Calculated properties

FeRuSi2 [P4/mmm]
functional: RPA@r2SCAN
E_mix (ref. FeSi and RuSi, both Pm-3m): 52.28 meV/atom

CaMg2NP [P4/mmm]
functional: r²SCAN
theoretical lowest direct band-gap energy E_dir: 0.641 eV